First-principles data

According to r2SCAN meta-GGA, single F adsorbate per surface cell on the (110) surface of CsCl-type ScAl (simulation cell covering 128 Å² of surface) (remark: the bare face reconstructs in this cell) has a mean Sc-F bond length between added atoms and the substrate of 2.05 Å.